r2SCAN+rVV10 predicts that the Pd(111)/wz-AlN(0001)/Pd(111) heterostructure under short-circuit conditions (8 cation planes thick, fcc Pd strained to fit the film, abrupt single-domain model, at the interface that the polarization points away from) (remark: not checked against measurements) has an interlayer spacing between the last cation layer of the film and the first electrode layer of 2.58 angstrom, a Δz_buckling (first electrode layer) of 0.26 angstrom, an area-normalized Bader charge of the adjacent half-electrode of 1.60 e/nm², an average net Bader charge of the outermost N in the film of -1.98 e and a maximum height of the film's N atoms above its outermost cation plane of 0.52 angstrom. r2SCAN+rVV10 gives a shorted capacitor of polar (Pca21) Hf0.5Zr0.5O2 (001) between Mo(110) electrodes (8 cation planes thick, ordered alloy, bcc Mo strained to fit the film, abrupt single-domain model, polarization counted from cubic fluorite, at the interface that the polarization points toward) (remark: not checked against measurements; the film reconstructed here) an interlayer spacing between the last cation layer of the film and the first electrode layer of 2.57 angstrom, a Δz_buckling (first electrode layer) of 0.30 angstrom, an area-normalized Bader charge of the adjacent half-electrode of 0.38 e/nm², an average net Bader charge of the outermost O in the film of -1.26 e and a maximum height of the film's O atoms above its outermost cation plane of 1.09 angstrom. r2SCAN+rVV10 gives a shorted capacitor of wurtzite GaN (0001) between MoSi2(110) electrodes (8 cation planes thick, tetragonal MoSi2 strained to fit the film, single domain, at the interface that the polarization points away from) (remark: not checked against measurements; the electrode is strained by up to 5.8%; an electrode reconstructed; an interface reacted) an interlayer spacing between the last cation layer of the film and the first electrode layer of 2.77 angstrom, a Δz_buckling (first electrode layer) of 1.37 angstrom, an area-normalized Bader charge of the adjacent half-electrode of 5.46 e/nm², an average net Bader charge of the outermost N in the film of -1.70 e and a maximum height of the film's N atoms above its outermost cation plane of 0.81 angstrom. r2SCAN+rVV10 predicts that a zero-bias junction of FE Hf0.5Zr0.5O2(001) (Pca2_1) with Ta-terminated TaC(111) on both sides (8 cation planes thick, ordered alloy, rock-salt TaC strained to fit the film, abrupt single-domain model, polarization counted from cubic fluorite, at the interface that the polarization points toward) (remark: not checked against measurements) has an interlayer spacing between the last cation layer of the film and the first electrode layer of 2.63 angstrom, a Δz_buckling (first electrode layer) of 0.16 angstrom, an area-normalized Bader charge of the adjacent half-electrode of 1.07 e/nm², an average net Bader charge of the outermost O in the film of -1.33 e and a maximum height of the film's O atoms above its outermost cation plane of 0.92 angstrom. r2SCAN+rVV10 gives a short-circuited metal-ferroelectric-metal capacitor with (001)-oriented Pca21 HfO2 and RuAl(110) electrodes (8 cation planes thick, CsCl-type RuAl strained to fit the film, abrupt single-domain model, polarization counted from cubic fluorite, at the interface that the polarization points toward) (remark: not checked against measurements) an interlayer spacing between the last cation layer of the film and the first electrode layer of 2.43 angstrom, a Δz_buckling (first electrode layer) of 0.46 angstrom, an area-normalized Bader charge of the adjacent half-electrode of -0.31 e/nm², an average net Bader charge of the outermost O in the film of -1.32 e and a maximum height of the film's O atoms above its outermost cation plane of 0.68 angstrom. r2SCAN+rVV10 predicts that a T-phase (P4mm) BaTiO3 (001) layer between two grounded Pt (001) contacts (21 cation planes thick, ending in BaO, fcc Pt strained to fit the film, abrupt single-domain model, at the interface that the polarization points toward) (remark: not checked against measurements) has an interlayer spacing between the last cation layer of the film and the first electrode layer of 3.12 angstrom, a Δz_buckling (first electrode layer) of 0.04 angstrom, an area-normalized Bader charge of the adjacent half-electrode of -1.75 e/nm², an average net Bader charge of the outermost O in the film of -1.23 e and a maximum height of the film's O atoms above its outermost cation plane of -0.17 angstrom. r2SCAN+rVV10 predicts that the short-circuited ZrB2/wz-AlN/ZrB2 heterostructure (B-terminated electrodes, all layers (0001)-oriented) (8 cation planes thick, AlB2-type ZrB2 strained to fit the film, abrupt single-domain model, at the interface that the polarization points away from) (remark: not checked against measurements) has an interlayer spacing between the last cation layer of the film and the first electrode layer of 2.42 angstrom, a Δz_buckling (first electrode layer) of 0.44 angstrom, an area-normalized Bader charge of the adjacent half-electrode of 5.64 e/nm², an average net Bader charge of the outermost N in the film of -2.29 e and a maximum height of the film's N atoms above its outermost cation plane of 0.58 angstrom. r2SCAN+rVV10 predicts that a shorted capacitor of polar (Pca21) ZrO2 (001) between RhAl(110) electrodes (8 cation planes thick, CsCl-type RhAl strained to fit the film, abrupt single-domain model, polarization counted from cubic fluorite, at the interface that the polarization points away from) (remark: not checked against measurements) has an interlayer spacing between the last cation layer of the film and the first electrode layer of 2.85 angstrom, a Δz_buckling (first electrode layer) of 0.33 angstrom, an area-normalized Bader charge of the adjacent half-electrode of 4.03 e/nm², an average net Bader charge of the outermost O in the film of -1.45 e and a maximum height of the film's O atoms above its outermost cation plane of 1.81 angstrom. r2SCAN+rVV10 gives a zero-bias junction of FE HfO2(001) (Pca2_1) with N-terminated ZrN(111) on both sides (8 cation planes thick, rock-salt ZrN strained to fit the film, abrupt single-domain model, polarization counted from cubic fluorite, at the interface that the polarization points toward) (remark: not checked against measurements; the electrode is strained by up to 6.9%; an electrode reconstructed) an interlayer spacing between the last cation layer of the film and the first electrode layer of 1.98 angstrom, a Δz_buckling (first electrode layer) of 0.23 angstrom, an area-normalized Bader charge of the adjacent half-electrode of -3.24 e/nm², an average net Bader charge of the outermost O in the film of -1.27 e and a maximum height of the film's O atoms above its outermost cation plane of 0.34 angstrom. r2SCAN+rVV10 predicts that a short-circuited W(110)/Hf0.5Zr0.5O2(001)/W(110) capacitor with a polar Pca2_1 film (8 cation planes thick, ordered alloy, bcc W strained to fit the film, abrupt single-domain model, polarization counted from cubic fluorite, with 1 O added for each outermost cation at its top interface, polarized away from the top interface, at the interface that the polarization points toward) (remark: not checked against measurements) has an interlayer spacing between the last cation layer of the film and the first electrode layer of 2.57 angstrom, a Δz_buckling (first electrode layer) of 0.34 angstrom, an area-normalized Bader charge of the adjacent half-electrode of 0.01 e/nm², an average net Bader charge of the outermost O in the film of -1.26 e and a maximum height of the film's O atoms above its outermost cation plane of 0.92 angstrom. r2SCAN+rVV10 predicts that (0001)-oriented wurtzite GaN between short-circuited tantalum-terminated TaN(111) electrodes (8 cation planes thick, rock-salt TaN strained to fit the film, single domain, at the interface that the polarization points toward) (remark: not checked against measurements; an interface reacted; the film reconstructed here) has an interlayer spacing between the last cation layer of the film and the first electrode layer of 3.00 angstrom, a Δz_buckling (first electrode layer) of 0.00 angstrom, an area-normalized Bader charge of the adjacent half-electrode of 13.56 e/nm², an average net Bader charge of the outermost N in the film of -1.63 e and a maximum height of the film's N atoms above its outermost cation plane of 1.92 angstrom. r2SCAN+rVV10 gives a shorted capacitor of wurtzite Al0.67Sc0.33N (0001) between Al(111) electrodes (10 cation planes thick, ordered alloy with zigzag chains of the rarer cation, fcc Al strained to fit the film, abrupt single-domain model, at the interface that the polarization points away from) (remark: not checked against measurements; an electrode reconstructed) an interlayer spacing between the last cation layer of the film and the first electrode layer of 2.59 angstrom, a Δz_buckling (first electrode layer) of 0.88 angstrom, an area-normalized Bader charge of the adjacent half-electrode of 5.68 e/nm², an average net Bader charge of the outermost N in the film of -2.28 e and a maximum height of the film's N atoms above its outermost cation plane of 0.57 angstrom. r2SCAN+rVV10 gives an MFM capacitor of tetragonal (P4mm) PbTiO3 (001) with its Ir-terminated IrAl(001) top and bottom electrodes shorted (17 cation planes thick, ending in PbO, CsCl-type IrAl strained to fit the film, abrupt single-domain model, at the interface that the polarization points away from) (remark: not checked against measurements; the electrode is strained by up to 8.3%) an interlayer spacing between the last cation layer of the film and the first electrode layer of 2.62 angstrom, a Δz_buckling (first electrode layer) of 0.22 angstrom, an area-normalized Bader charge of the adjacent half-electrode of 1.19 e/nm², an average net Bader charge of the outermost O in the film of -1.05 e and a maximum height of the film's O atoms above its outermost cation plane of 0.57 angstrom. r2SCAN+rVV10 gives a shorted capacitor of polar (Pca21) Hf0.5Zr0.5O2 (001) between Ti-ended TiN(111) electrodes (8 cation planes thick, ordered alloy, rock-salt TiN strained to fit the film, abrupt single-domain model, polarization counted from cubic fluorite, with 1/6 O added for each outermost cation at its top interface, polarized away from the top interface, at the interface that the polarization points away from) (remark: not checked against measurements; the film became distorted at an interface) an interlayer spacing between the last cation layer of the film and the first electrode layer of 2.78 angstrom, a Δz_buckling (first electrode layer) of 0.16 angstrom, an area-normalized Bader charge of the adjacent half-electrode of 7.13 e/nm², an average net Bader charge of the outermost O in the film of -1.40 e and a maximum height of the film's O atoms above its outermost cation plane of 1.64 angstrom. r2SCAN+rVV10 gives a shorted capacitor of wurtzite Al0.67Sc0.33N (0001) between Ti-ended TiN(111) electrodes (8 cation planes thick, ordered alloy with zigzag chains of the rarer cation, rock-salt TiN strained to fit the film, abrupt single-domain model, with 1 N added for each outermost cation at its top interface, polarized toward the top interface, at the interface that the polarization points toward) (remark: not checked against measurements; the electrode is strained by up to 5.6%) an interlayer spacing between the last cation layer of the film and the first electrode layer of 2.95 angstrom, a Δz_buckling (first electrode layer) of 0.18 angstrom, an area-normalized Bader charge of the adjacent half-electrode of 12.39 e/nm², an average net Bader charge of the outermost N in the film of -1.94 e and a maximum height of the film's N atoms above its outermost cation plane of 1.86 angstrom. r2SCAN+rVV10 predicts that a short-circuited Pd(111)/ZrO2(001)/Pd(111) capacitor with a polar Pca2_1 film (8 cation planes thick, fcc Pd strained to fit the film, abrupt single-domain model, polarization counted from cubic fluorite, at the interface that the polarization points away from) (remark: not checked against measurements; the electrode is strained by up to 5.9%) has an interlayer spacing between the last cation layer of the film and the first electrode layer of 2.85 angstrom, a Δz_buckling (first electrode layer) of 0.07 angstrom, an area-normalized Bader charge of the adjacent half-electrode of 1.61 e/nm², an average net Bader charge of the outermost O in the film of -1.14 e and a maximum height of the film's O atoms above its outermost cation plane of 1.26 angstrom. r2SCAN+rVV10 gives (0001)-oriented wurtzite Al0.67Sc0.33N between short-circuited zirconium-terminated ZrN(111) electrodes (8-cation-layer film, minority cations ordered in zigzag chains, rocksalt ZrN electrodes strained to the film lattice, monodomain with sharp interfaces, at the contact where P points away from the electrode) (remark: not checked against measurements) an interlayer spacing between the last cation layer of the film and the first electrode layer of 2.67 angstrom, a Δz_buckling (first electrode layer) of 0.06 angstrom, an area-normalized Bader charge of the adjacent half-electrode of 4.34 e/nm², an average net Bader charge of the outermost N in the film of -2.15 e and a maximum height of the film's N atoms above its outermost cation plane of 0.57 angstrom. r2SCAN+rVV10 gives a shorted capacitor of monoclinic (P21/c) HfO2 (001) between Mo(110) electrodes (8 cation planes thick, clamped to the polar phase's lattice, twofold axis a along the polar phase's long axis, bcc Mo strained to fit the film, abrupt single-domain model, at the wider of its two interfaces) (remark: not checked against measurements) an interlayer spacing between the last cation layer of the film and the first electrode layer of 2.77 angstrom, a Δz_buckling (first electrode layer) of 0.30 angstrom, an area-normalized Bader charge of the adjacent half-electrode of 1.43 e/nm², an average net Bader charge of the outermost O in the film of -1.27 e and a maximum height of the film's O atoms above its outermost cation plane of 1.25 angstrom. r2SCAN+rVV10 gives an MFM capacitor of tetragonal (P4mm) PbTiO3 (001) with its Ru-terminated RuAl(001) top and bottom electrodes shorted (17 cation planes thick, ending in TiO2, CsCl-type RuAl strained to fit the film, abrupt single-domain model, at the interface that the polarization points toward) (remark: not checked against measurements; the electrode is strained by up to 8.0%) an interlayer spacing between the last cation layer of the film and the first electrode layer of 1.87 angstrom, a Δz_buckling (first electrode layer) of 0.00 angstrom, an area-normalized Bader charge of the adjacent half-electrode of -0.40 e/nm², an average net Bader charge of the outermost O in the film of -1.20 e and a maximum height of the film's O atoms above its outermost cation plane of -0.25 angstrom. r2SCAN+rVV10 predicts that a short-circuited Ru(0001)/Hf0.5Zr0.5O2(111)/Ru(0001) capacitor with a polar Pca2_1 film (6 cation planes thick, ordered alloy, at -2% biaxial strain, hcp Ru strained to fit the film, abrupt single-domain model, polarization counted from cubic fluorite, at the interface that the polarization points toward) (remark: not checked against measurements) has an interlayer spacing between the last cation layer of the film and the first electrode layer of 2.84 angstrom, a Δz_buckling (first electrode layer) of 0.17 angstrom, an area-normalized Bader charge of the adjacent half-electrode of -0.84 e/nm², an average net Bader charge of the outermost O in the film of -1.28 e and a maximum height of the film's O atoms above its outermost cation plane of 0.82 angstrom. r2SCAN+rVV10 predicts that a metal-ferroelectric-metal stack of (001)-oriented Pca2_1 ZrO2 and Co-terminated CoSi2(001) at zero bias (8 cation planes thick, fluorite-type CoSi2 strained to fit the film, abrupt single-domain model, polarization counted from cubic fluorite, at the interface that the polarization points away from) (remark: not checked against measurements) has an interlayer spacing between the last cation layer of the film and the first electrode layer of 2.40 angstrom, a Δz_buckling (first electrode layer) of 0.00 angstrom, an area-normalized Bader charge of the adjacent half-electrode of 3.01 e/nm², an average net Bader charge of the outermost O in the film of -1.26 e and a maximum height of the film's O atoms above its outermost cation plane of 1.28 angstrom. r2SCAN+rVV10 predicts that a tetragonal P4mm KNbO3(001) slab between two TiC(001) contacts held at the same potential (16 cation planes thick, ending in NbO2 below and KO above, rock-salt TiC strained to fit the film, abrupt single-domain model, polarized toward the top interface, at the interface that the polarization points toward) (remark: not checked against measurements; the electrode is strained by up to 8.1%) has an interlayer spacing between the last cation layer of the film and the first electrode layer of 2.61 angstrom, a Δz_buckling (first electrode layer) of 1.03 angstrom, an area-normalized Bader charge of the adjacent half-electrode of 2.26 e/nm², an average net Bader charge of the outermost O in the film of -1.25 e and a maximum height of the film's O atoms above its outermost cation plane of 0.13 angstrom. r2SCAN+rVV10 gives a zero-bias junction of FE Hf0.5Zr0.5O2(001) (Pca2_1) with O-terminated IrO2(100) on both sides (8 cation planes thick, ordered alloy, rutile IrO2 strained to fit the film, abrupt single-domain model, polarization counted from cubic fluorite, at the interface that the polarization points away from) (remark: not checked against measurements; the film became distorted at an interface; the film reconstructed here) an interlayer spacing between the last cation layer of the film and the first electrode layer of 1.72 angstrom, a Δz_buckling (first electrode layer) of 0.39 angstrom, an area-normalized Bader charge of the adjacent half-electrode of -0.76 e/nm², an average net Bader charge of the outermost O in the film of -1.09 e and a maximum height of the film's O atoms above its outermost cation plane of 1.49 angstrom. r2SCAN+rVV10 gives (0001)-oriented wurtzite AlN between short-circuited nitrogen-terminated HfN(111) electrodes (8 cation planes thick, rock-salt HfN strained to fit the film, abrupt single-domain model, at the interface that the polarization points toward) (remark: not checked against measurements) an interlayer spacing between the last cation layer of the film and the first electrode layer of 1.87 angstrom, a Δz_buckling (first electrode layer) of 0.00 angstrom, an area-normalized Bader charge of the adjacent half-electrode of -7.23 e/nm², an average net Bader charge of the outermost N in the film of -2.39 e and a maximum height of the film's N atoms above its outermost cation plane of -0.61 angstrom.